{"compound": "(11-20)-oriented 1H-CaAlSi surface", "system": "8.4 Å thick", "method": "r²SCAN", "remark": "doubtful: it includes the strain energy of another functional's geometry", "E_surf [J m⁻²]": 1.11}
{"compound": "SnGeSi5C5", "space_group": "Cm", "method": "GFN1-xTB (tight binding)", "average volume per atom [Å3/atom]": 16.8}
{"compound": "ordered Mg0.25Cd0.75S", "space_group": "R3m", "system": "Cu_{Mg}, on 1 of 4 sublattice sites", "method": "GGA-PBE", "remark": "doubtful: it includes the strain energy of another functional's geometry", "substitutional energy [eV]": 3.47}
{"compound": "Sc2GaN3", "system": "(10-10) surface slab, t_film ≈ 8 Å, surface ∥ parent {211}_cubic, outermost Sc → Al", "method": "GGA-PBEsol", "E_vac − E_CBM [eV]": 4.65}
{"compound": "ZrWC", "space_group": "P3m1", "system": "Hf_{Zr}, on 1 of 9 sublattice sites", "method": "LDA", "density of states within about 0.4 eV of the Fermi energy [states/eV per atom]": 0.584}
{"compound": "Sb2Te3", "space_group": "R-3m", "method": "HSE", "theoretical gap between the highest occupied and lowest unoccupied levels [eV]": 0.162}
{"compound": "cesium hexafluorogermanate", "space_group": "Fm-3m", "method": "PBE0@PBE", "theoretical VBM–CBM gap [eV]": 9.08}
{"compound": "ordered Ta0.5Nb0.5Al3", "space_group": "C2/m", "system": "neutral Nb_{Al} (next to 8 Al, 3 Nb and 1 Ta), supercell of 24 atoms", "method": "MS2", "density of states within about 0.4 eV of the Fermi energy [states/eV per atom]": 0.315}
{"compound": "SrHf5", "space_group": "P2/m", "method": "GGA-PBEsol", "enthalpy of formation [eV per atom]": 0.36}
{"compound": "chalcopyrite ZnSnAs2", "space_group": "I-42d", "system": "(110) surface, 6.2 Å film", "method": "HSE", "valence band maximum below the vacuum level [eV]": 5.25}
{"compound": "HfGe2Si3N8", "space_group": "Pm", "method": "GGA-PBEsol", "remark": "doubtful", "hole effective mass (harmonic mean over directions) [m0]": 1.530}
{"compound": "ZrPtSe4", "space_group": "P2/m", "system": "two-dimensional crystal, 3 layers thick", "method": "PBE+D3(BJ)", "remark": "doubtful: the cells may differ in a second way, such as a distortion that only some of them made, so their differences needn't come from the stated change", "E_vac − E_CBM [eV]": 4.83}
{"compound": "ordered Sn1.5Si1.5N4", "space_group": "P-6", "method": "r²SCAN", "lattice parameter a [Å]": 8.216, "lattice parameter c [Å]": 3.145}
{"compound": "Bi2SeS2", "space_group": "Pnma", "method": "GGA-PBEsol", "average volume per atom [Å3/atom]": 25.3}
{"compound": "(11-20)-oriented ordered ZnSe0.5Te0.5 surface", "space_group": "R3m", "system": "8.4 Å thick", "method": "LDA", "valence band maximum below the vacuum level [eV]": 5.45}
{"compound": "(110)-oriented chalcopyrite silver indium telluride surface", "system": "6.8 Å thick", "method": "GGA-PBEsol", "theoretical Eg^dir [eV]": 1.043, "expt.": "bulk AgInTe2 (I-42d): smallest direct gap = 1.12 eV (300 K, absorption)"}
{"compound": "YVO4", "space_group": "I41/amd", "system": "(110) surface, 7.5 Å film", "method": "LDA+U", "theoretical VBM–CBM gap [eV]": 2.83, "expt.": "bulk YVO4 (I41/amd): band gap = 3.8 eV"}
{"compound": "TaMo3Se8", "space_group": "P-6m2", "system": "neutral Se_{Mo} (site 2 of 2), supercell size: 36 atoms, reference: pure elements", "method": "LDA", "remark": "doubtful: it includes the strain energy of another functional's geometry", "ΔEf [eV]": 4.78}
{"compound": "HgZn3TeSe3", "space_group": "Cm", "method": "PET-MAD-S 1.6 (machine-learned potential)", "average volume per atom [Å3/atom]": 25.8}
{"compound": "AlBN2", "space_group": "P3m1", "system": "Ge_{B}, -1% (0001) epitaxial strain, dopant fraction 1/9", "method": "GGA-PBEsol", "lattice parameter a [Å]": 2.823, "lattice parameter c [Å]": 4.743, "mean dopant–neighbour distance over the 4 closest atoms [Å]": 1.939, "volumetric strain based on volume per atom [%]": 1.311}
{"compound": "Mg2Zn3CdO6", "space_group": "Cm", "method": "r²SCAN", "remark": "doubtful", "hole effective mass (harmonic mean over directions) [m0]": 0.740}
{"compound": "SnSSe", "space_group": "P3m1", "method": "PBE+D3(BJ)", "lattice parameter a [Å]": 3.747, "lattice parameter c [Å]": 11.83, "crystal density [g/cm3]": 5.307, "⟨dNN⟩ [Å]": 2.638, "average layer spacing d_avg [Å]": 5.913}
{"compound": "FeCo2B", "space_group": "Pnma", "method": "WC", "density of states within about 0.4 eV of the Fermi energy [states/eV per atom]": 0.947, "spin polarization near EF [%]": -48.64, "largest on-site spin moment [Bohr magnetons]": 2.277}
{"compound": "HfZrSi2O8", "space_group": "I-4m2", "system": "Ga substituting for Si (site 1 of 2), 1 in 6", "method": "MACE-MPA-0 (machine-learned potential)", "substitutional energy [eV]": 5.06}
{"compound": "ordered NaBr0.5Cl0.5", "space_group": "P4/mmm", "method": "r²SCAN", "remark": "doubtful: the differences between the cells may be largely numerical noise or rounding", "ΔE_mix vs. Fm-3m NaCl and Fm-3m NaBr [meV per atom]": 11.58}
{"compound": "(100)-oriented ordered CdSe0.5S0.5 surface", "space_group": "Pmn2_1", "system": "6.4 Å thick", "method": "RPBE", "valence band maximum below the vacuum level [eV]": 5.65}
{"compound": "lead titanate", "space_group": "P4mm", "system": "neutral Vac_{O} (next to 2 Ti), supercell of 30 atoms", "method": "LDA", "mean outward NN displacement Δr around the defect [Å]": 0.117, "maximum host-atom displacement [Å]": 0.134}
{"compound": "MgZn5S3Te3", "space_group": "P31m", "method": "PET-OMAD-S (machine-learned potential)", "average volume per atom [Å3/atom]": 24.1}
{"compound": "(100)-oriented zirconium germanate surface", "space_group": "Cmmm", "system": "9.8 Å thick", "method": "HSE06@PBE", "valence band maximum below the vacuum level [eV]": 8.87}
{"compound": "In2NSb", "space_group": "R3m", "method": "PET-OMat-S (machine-learned potential)", "average volume per atom [Å3/atom]": 24.7}
{"compound": "(100)-oriented NbTiO4 surface", "space_group": "Cmmm", "system": "6.6 Å thick", "method": "GGA-PBEsol", "E_surf [J m⁻²]": 0.64}
{"compound": "HfWC", "space_group": "P3m1", "system": "(11-20) surface, 4.6 Å film", "method": "GGA-PBEsol", "work function Φ [eV]": 3.59}